Calculated properties

We ran DD-PBE0 on hydrogen interstitial (H_i) in a-In-Ga-Zn-O with In:Ga:Zn = 4:2:3 (mean over sites) (remark: a learned potential made the glass; not checked against measurements; some of its traps are shallow in r2SCAN, and may ionise in a larger cell) and found that its energy as a hydroxyl beside two trapped electrons less that as a hydride (charge -1) is -0.43 eV.
When hydrogen interstitial (H_i) in a-In-Ga-Zn-O with In:Ga:Zn = 1:2:1 (mean over sites) is calculated with HISS (remark: a learned potential made the glass; not checked against measurements; some of its traps are shallow in r2SCAN, and may ionise in a larger cell), the energy as a hydroxyl beside two trapped electrons less that as a hydride (charge -1) is -0.13 eV.
We ran HSE06 on hydrogen interstitial (H_i) in a-In-Ga-Zn-O with In:Ga:Zn = 3:1:1 (mean over sites) (remark: a learned potential made the glass; not checked against measurements; some of its traps are shallow in r2SCAN, and may ionise in a larger cell) and found that its energy as a hydroxyl beside two trapped electrons less that as a hydride (charge -1) is -0.42 eV.
When hydrogen interstitial (H_i) in a-In-Ga-Zn-O with In:Ga:Zn = 2:1:3 (mean over sites) is calculated with HSE06 (remark: a learned potential made the glass; not checked against measurements; some of its traps are shallow in r2SCAN, and may ionise in a larger cell), the energy as a hydroxyl beside two trapped electrons less that as a hydride (charge -1) is -0.51 eV.
We ran r2SCAN on interstitial H in amorphous In-Ga oxide (In:Ga = 2:1) (mean over sites) (remark: a learned potential made the glass; not checked against measurements; some of its traps are shallow in r2SCAN, and may ionise in a larger cell) and found that its energy as a hydroxyl beside two trapped electrons less that as a hydride (charge -1) is -0.16 eV.
We ran r2SCAN on hydrogen interstitial (H_i) in a-In-Ga-Zn-O with In:Ga:Zn = 5:1:3 (mean over sites) (remark: a learned potential made the glass; not checked against measurements; some of its traps are shallow in r2SCAN, and may ionise in a larger cell) and found that its energy as a hydroxyl beside two trapped electrons less that as a hydride (charge -1) is -0.49 eV.
When hydrogen interstitial (H_i) in a-In-Ga-Zn-O with In:Ga:Zn = 1:1:4 (mean over sites) is calculated with DD-PBE0 (remark: a learned potential made the glass; not checked against measurements; some of its traps are shallow in r2SCAN, and may ionise in a larger cell), the energy as a hydroxyl beside two trapped electrons less that as a hydride (charge -1) is -0.43 eV.
We ran HSE06 (relaxed in HSE06) on hydrogen interstitial (H_i) in a-In-Ga-Zn-O with In:Ga:Zn = 1:4:1 (mean over sites) (remark: a learned potential made the glass; not checked against measurements; some of its traps are shallow in r2SCAN, and may ionise in a larger cell) and found that its energy as a hydroxyl beside two trapped electrons less that as a hydride (charge -1) is -0.37 eV.
We ran HISS on hydrogen interstitial (H_i) in a-In-Ga-Zn-O with In:Ga:Zn = 2:1:2 (mean over sites) (remark: a learned potential made the glass; not checked against measurements; some of its traps are shallow in r2SCAN, and may ionise in a larger cell) and found that its energy as a hydroxyl beside two trapped electrons less that as a hydride (charge -1) is -0.34 eV.
When hydrogen interstitial (H_i) in a-In-Ga-Zn-O with In:Ga:Zn = 3:2:1 (mean over sites) is calculated with HSE06 (remark: a learned potential made the glass; not checked against measurements; some of its traps are shallow in r2SCAN, and may ionise in a larger cell), the energy as a hydroxyl beside two trapped electrons less that as a hydride (charge -1) is -0.46 eV.
We ran DD-PBE0 on hydrogen interstitial (H_i) in a-In-Ga-Zn-O with In:Ga:Zn = 1:1:2 (mean over sites) (remark: a learned potential made the glass; not checked against measurements; some of its traps are shallow in r2SCAN, and may ionise in a larger cell) and found that its energy as a hydroxyl beside two trapped electrons less that as a hydride (charge -1) is -0.38 eV.
When a-In-Ga-O (In:Ga = 1:5) containing an H_i defect (mean over sites) is calculated with HSE06 (relaxed in HSE06) (remark: a learned potential made the glass; not checked against measurements; some of its traps are shallow in r2SCAN, and may ionise in a larger cell), the energy as a hydroxyl beside two trapped electrons less that as a hydride (charge -1) is -0.30 eV.
We ran DD-PBE0 on hydrogen interstitial (H_i) in a-In-Ga-Zn-O with In:Ga:Zn = 2:1:1 (mean over sites) (remark: a learned potential made the glass; not checked against measurements; some of its traps are shallow in r2SCAN, and may ionise in a larger cell) and found that its energy as a hydroxyl beside two trapped electrons less that as a hydride (charge -1) is -0.46 eV.
When a-In-Zn-O (In:Zn = 1:1) containing an H_i defect (mean over sites) is calculated with r2SCAN (remark: a learned potential made the glass; not checked against measurements; some of its traps are shallow in r2SCAN, and may ionise in a larger cell), the energy as a hydroxyl beside two trapped electrons less that as a hydride (charge -1) is -0.40 eV.
When a-In-Zn-O (In:Zn = 2:1) containing an H_i defect (mean over sites) is calculated with HISS (remark: a learned potential made the glass; not checked against measurements; some of its traps are shallow in r2SCAN, and may ionise in a larger cell), the energy as a hydroxyl beside two trapped electrons less that as a hydride (charge -1) is -0.36 eV.